| Formula | Symmetry | Case | Method | Remark | Work function [eV] |
|---|---|---|---|---|---|
| ordered Hf₀.₅Ti₀.₅Si | P2₁/m | (010) slab, 5.5 Å thick film | DFT-r2SCAN | - | 3.95 |
| LiAuAsCl | Pmmn | (010) slab, 11.9 Å thick film | r²SCAN+SOC | - | 4.90 |
| Cd2SbPS6 | - | neutral Sb-on-Cd antisite in a sheet, 30-atom cell | DFT-PBEsol | doubtful | 4.77 |
| W₂MoSiGe₅ | C2 | (001) slab, 6.7 Å thick film | DFT-PBEsol | - | 4.50 |
| YB₂C₂ | P4/mbm | (101) slab, 5.8 Å thick film | DFT-PBE | - | 3.49 |
| TiGeSi | F222 | (110) slab, 4.3 Å thick film | DFT-PBE | - | 3.81 |
| K₂PdF₄ | I4/mmm | (001) slab, 12.8 Å thick film | DFT-PBEsol | - | 3.02 |
| Cu2As | P4/nmm | (100) surface, 7.5 Å film | DFT-PBEsol | - | 4.90 |